r2SCAN run on C15b MgCu4Sn, (111) facet, outermost layer half a layer of Sn, subsurface Cu and, on the other side, outermost layer half a layer of Sn, subsurface 3 Cu finished: mean surface energy = 1.44 J/m², mean tensile surface stress averaged over directions = 0.9 N/m
r2SCAN run on kappa-Zr9Mo4O3, (0001) facet, outermost layer 3 Zr, subsurface MoO3 and, on the other side, outermost layer Zr3Mo3, subsurface 3 Zr finished: mean surface energy = 2.14 J/m², mean tensile surface stress averaged over directions = 2.9 N/m
r2SCAN run on Hf3Ge2 (P4/mbm), (100) facet, outermost layer Hf, subsurface Ge and, on the other side, outermost layer Ge, subsurface Hf finished: mean surface energy = 2.02 J/m², mean tensile surface stress averaged over directions = 1.9 N/m
r2SCAN run on Cu3AsSe3S (Cm), (001) facet, outermost layer half a layer of Se, subsurface CuAs and, on the other side, outermost layer half a layer of Se, subsurface 2 Cu finished: mean surface energy = 0.45 J/m², mean tensile surface stress averaged over directions = 0.5 N/m
r2SCAN run on La2Mn2O3Se2 (I4/mmm), (101) surface, ending in La over O and, on the other side, ending in MnO over La finished: mean surface energy = 0.90 J/m², mean tensile surface stress averaged over directions = 1.2 N/m
r2SCAN+rVV10 run on Ag2HgSnTeSe3 (Cm), (110) facet, outermost layer half a layer of Hg, subsurface Te and, on the other side, outermost layer half a layer of Hg, subsurface Se finished: mean surface energy = 0.36 J/m², mean tensile surface stress averaged over directions = 0.2 N/m
r2SCAN run on alpha-Ta3Ge, (100) facet, outermost layer Ta, subsurface Ta and Ge and, on the other side, outermost layer Ta, subsurface Ta and TaGe finished: mean surface energy = 2.64 J/m², mean tensile surface stress averaged over directions = 1.0 N/m
r2SCAN run on HgGa4As4S (R3m), (01-120) surface, ending in S over HgGa4As4 and, on the other side, ending in HgGa4As4 over S finished: mean surface energy = 0.64 J/m², mean tensile surface stress averaged over directions = 0.5 N/m
r2SCAN run on Sc2Mg2AgAu2Zn (P-4m2), (101) surface, ending in AgZn over 2 Sc and, on the other side, ending in 2 Mg over 2 Au finished: mean surface energy = 1.26 J/m², mean tensile surface stress averaged over directions = 0.8 N/m
r2SCAN run on Ba2Pd5In4 (Fmmm), (010) facet, outermost layer 2 In, subsurface 4 Pd and, on the other side, outermost layer Ba2Pd, subsurface 2 In finished: mean surface energy = 0.81 J/m², mean tensile surface stress averaged over directions = 0.8 N/m
r2SCAN run on U4Tc7Si6 (Im-3m), (100) facet, outermost layer Si, subsurface U4Tc2 and, on the other side, outermost layer Tc5Si4, subsurface Si finished: mean surface energy = 2.42 J/m², mean tensile surface stress averaged over directions = 2.9 N/m
r2SCAN run on Sr2MgReO6 (I4/m), (001) facet, outermost layer MgReO4, subsurface Sr2O2 and, on the other side, outermost layer Sr2O2, subsurface MgReO4 finished: mean surface energy = 1.32 J/m², mean tensile surface stress averaged over directions = 1.6 N/m
r2SCAN run on Zr2TiAg (P4/mmm), (001) facet, outermost layer Zr, subsurface Ti and, on the other side, outermost layer Ag, subsurface Zr finished: mean surface energy = 1.36 J/m², mean tensile surface stress averaged over directions = 1.3 N/m
r2SCAN+rVV10 run on Sr5As2OS (P4/mmm), (101) surface, ending in half a plane of Sr2O over Sr finished: mean surface energy = 0.85 J/m², mean tensile surface stress averaged over directions = -0.1 N/m
r2SCAN run on Ti3SiO (Cmcm), (001) facet, outermost layer Ti, subsurface O and, on the other side, outermost layer TiSi, subsurface Ti finished: mean surface energy = 2.30 J/m², mean tensile surface stress averaged over directions = 3.3 N/m
r2SCAN run on Cu3GaAl2Se6 (C2), (001) facet, outermost layer CuAlSe2, subsurface CuAlSe2 and CuAlSe2 and, on the other side, outermost layer CuGaSe2, subsurface CuAlSe2 and CuGaSe2 finished: mean surface energy = 0.44 J/m², mean tensile surface stress averaged over directions = 0.5 N/m
r2SCAN+rVV10 run on In2SnSe (I-42d), (101) facet, outermost layer In, subsurface Se, In and Se and, on the other side, outermost layer Sn, subsurface In and Sn finished: mean surface energy = 0.63 J/m², mean tensile surface stress averaged over directions = 1.0 N/m
r2SCAN run on ScAuSi (P-6m2), (10-11) facet, outermost layer Si, subsurface Sc and, on the other side, outermost layer Au, subsurface Sc finished: mean surface energy = 1.54 J/m², mean tensile surface stress averaged over directions = 0.9 N/m
r2SCAN run on Sr2Pt2Ge (Fdd2), (100) surface, ending in Ge over Sr and, on the other side, ending in Sr over Pt finished: mean surface energy = 0.89 J/m², mean tensile surface stress averaged over directions = 1.3 N/m
r2SCAN run on ScZrIn2 (P4/mmm), (001) facet, outermost layer Sc, subsurface In and, on the other side, outermost layer In, subsurface Zr finished: mean surface energy = 1.58 J/m², mean tensile surface stress averaged over directions = -0.2 N/m
r2SCAN run on K2Mn3S4 (P2/c), (100) facet, outermost layer half a layer of K, subsurface 2 S finished: mean surface energy = 0.32 J/m², mean tensile surface stress averaged over directions = -0.3 N/m
r2SCAN run on La2NiIrO6 (P21/c), (001) surface, ending in La2O2 over 2 O and, on the other side, ending in 2 O over NiIr finished: mean surface energy = 1.50 J/m², mean tensile surface stress averaged over directions = 2.0 N/m
r2SCAN run on InIrO4 (P21/c), (100) facet, outermost layer half a layer of O, subsurface In and, on the other side, outermost layer half a layer of O, subsurface O and Ir finished: mean surface energy = 1.74 J/m², mean tensile surface stress averaged over directions = 0.9 N/m
r2SCAN run on LaAu2In2 (I4/mmm), (101) facet, outermost layer La, subsurface In and, on the other side, outermost layer In, subsurface Au finished: mean surface energy = 0.99 J/m², mean tensile surface stress averaged over directions = 0.7 N/m
r2SCAN run on ScZrNi4Al2 (P-6m2), (10-10) facet, outermost layer half a layer of Al, subsurface ScNi2 and, on the other side, outermost layer half a layer of Al, subsurface ZrNi2 finished: mean surface energy = 2.13 J/m², mean tensile surface stress averaged over directions = 1.7 N/m
r2SCAN run on NdOs4P12 skutterudite, (100) facet, outermost layer 4 P, subsurface 4 Os and, on the other side, outermost layer NdP4, subsurface 4 P finished: mean surface energy = 1.43 J/m², mean tensile surface stress averaged over directions = -0.3 N/m
r2SCAN run on pseudocubic Si3P4 (P-43m), (110) facet, outermost layer P, subsurface 2 Si and, on the other side, outermost layer SiP2, subsurface P finished: mean surface energy = 1.07 J/m², mean tensile surface stress averaged over directions = 0.3 N/m
r2SCAN run on Mn2CoAl3 (P4/mmm), (100) facet, outermost layer Mn2Co, subsurface 3 Al and, on the other side, outermost layer 3 Al, subsurface Mn2Co finished: mean surface energy = 2.14 J/m², mean tensile surface stress averaged over directions = 1.4 N/m
r2SCAN+rVV10 run on BeSnSb2 (I-42d), (001) facet, outermost layer half a layer of Sb, subsurface BeSn finished: mean surface energy = 0.85 J/m², mean tensile surface stress averaged over directions = 0.7 N/m
r2SCAN run on Zr2VMo3 (R-3m), (01-12) facet, outermost layer VMo, subsurface Zr and, on the other side, outermost layer Zr, subsurface 2 Mo finished: mean surface energy = 2.75 J/m², mean tensile surface stress averaged over directions = 2.4 N/m
r2SCAN run on Ge7Si25 (P1), (-212) facet, outermost layer Ge5Si11, subsurface Ge2Si14 and, on the other side, outermost layer Ge2Si14, subsurface Ge5Si11 finished: mean surface energy = 1.55 J/m², mean tensile surface stress averaged over directions = 0.4 N/m
r2SCAN run on SrCa2Ag2Al7 (R-3m), (0001) facet, outermost layer Al, subsurface Ca and, on the other side, outermost layer Ca, subsurface 3 Al finished: mean surface energy = 1.08 J/m², mean tensile surface stress averaged over directions = 1.2 N/m